formula & case & theory & remark & result \\
\hline
Mo(110)-(2×1) with 0.5 ML of O in threefold hollow sites & surface O atom (bonded to 3 Mo, and to Si of the adsorbate; 0.3 Å above the adsorbate-free surface's top heavy atom) beside reacted SiMe3(OMe) (split into C3H9Si (on O) and CH3O (on Mo)), coverage 0.89 × 10¹⁴ cm⁻² & RPBE ΔSCF on r2SCAN+rVV10 geometries & its lab check passed, but had no case like this; other products may be lower & O 1s XPS peak position on a Fermi-referenced binding-energy scale calibrated with one measured line 531.45 eV \\
α-cristobalite SiO2(101) with 4.9 single silanols per nm² & surface O atom (bonded to Si, and to Al of the adsorbate; 0.3 Å below the adsorbate-free surface's top heavy atom) beside the adsorbed product of the step O-H* + AlEt3 → O-AlEt2* + C2H6, coverage 0.61 per nm² & PBEsol ΔSCF on r2SCAN+rVV10 geometries & its lab check passed, but had no case like this; the product may have lower forms & O 1s BE (vs. E_vac of the adsorbate-free surface, one-point calibration to experiment) 536.51 eV; binding energy offset of the oxygen 1s photoemission peak from the substrate's own peak -1.43 eV \\
hydroxylated α-Al2O3(0001), with 15.3 bridging OH per nm² & O atom (in C4H10AlO; bonded to C and Al; accepting an H bond from O) of the adsorbed product of the step O-H* + AlMe2(OiPr) → O-AlMe(OiPr)* + CH4, coverage 0.73 per nm² & HSE06 ΔSCF on r2SCAN+rVV10 geometries & its lab check passed, but had no case like this; the product may have lower forms & O 1s BE (vs. E_vac of the adsorbate-free surface, one-point calibration to experiment) 534.80 eV; binding energy offset of the oxygen 1s photoemission peak from the substrate's own peak 0.65 eV \\
adsorbate-free Co(0001) & O atom (bonded to C, and to Co of the surface; one of 3 alike) of intact adsorbed Mo(CO)6, coverage 1.19 × 10¹⁴ cm⁻² & RPBE ΔSCF on r2SCAN+rVV10 geometries & its lab check passed, but had no case like this; at best metastable, as a reacted form is lower & O 1s XPS peak position on a Fermi-referenced binding-energy scale calibrated with one measured line 530.79 eV \\
amorphous HfO2 sandwiched between Ti3AlC(001) electrodes & O atom (bonded to 3 Hf at 2.06 to 2.07 Å; 2.4 Å from the defect's centre; 3.9 Å into the amorphous HfO2 from the electrode's outer plane) at an O vacancy (1.8 Å into the amorphous HfO2 from the electrode's outer plane) in a stack & r2SCAN ΔSCF & atoms' shifts narrowly missed their lab check; one small model of the interface; the stack's own moments are left out; the oxide's binding energies are probably too high & Fermi-level-referenced O 1s binding energy (calibrated with one measured line) 530.88 eV \\
bare MgO(100) & surface O atom (bonded to 4 Mg, and to Al of the adsorbate; 0.4 Å above the adsorbate-free surface's top heavy atom) beside intact adsorbed AlCl3, coverage 0.71 per nm² & HSE06 ΔSCF on r2SCAN+rVV10 geometries & its lab check passed, but had no case like this & O 1s BE (vs. E_vac of the adsorbate-free surface, one-point calibration to experiment) 535.09 eV; binding energy offset of the oxygen 1s photoemission peak from the substrate's own peak 1.40 eV \\
Si(100)-2×1 surface saturated with H–Si–Si–OH dimers, all oriented the same way within a row & O atom (bonded to 2 Si of the surface) of reacted N2O (split into N2 (with no bond to the surface) and O (on Si)), coverage 0.85 × 10¹⁴ cm⁻² & r2SCAN ΔSCF on r2SCAN+rVV10 geometries & other products may be lower & O 1s BE (vs. E_vac of the adsorbate-free surface, one-point calibration to experiment) 535.75 eV \\
amorphous InGaZnO4 with 6.9 OH per nm² & O atom (in HMoO3; bonded to Mo; accepting an H bond from O) of the adsorbed product of the step O-MoO2Cl* + H2O → O-MoO2(OH)* + HCl (earlier: MoO2Cl2 binds at O-H and loses Cl as HCl), coverage 0.86 per nm² & HSE06 ΔSCF on r2SCAN+rVV10 geometries & its lab check passed, but had no case like this; one small patch, and a learned potential made the glass; the surface is metastable, as it has a lower form; the product may have lower forms & O 1s BE (vs. E_vac of the adsorbate-free surface, one-point calibration to experiment) 536.18 eV; binding energy offset of the oxygen 1s photoemission peak from the substrate's own peak 1.64 eV \\